DFT results

| formula | space group | system | method | remark | result |
|---|---|---|---|---|---|
| Sc2InAl3S3Te6 | - | sheet | GGA-PBE | - | density of states within about 0.4 eV of the Fermi level 0.210 states/eV per atom |
| B6P5N | - | sheet | GGA-PBE | - | ionization energy 5.15 eV |
| rutile VO2 | P42/mnm | (001) surface, 7.0 Å film | PBE+U | doubtful | electron affinity 4.80 eV |
| In₂Hf₂O₇ | C2/m, #12 | (010) slab, thickness t = 13.5 Å | HSE06@PBE | - | electron affinity 3.98 eV |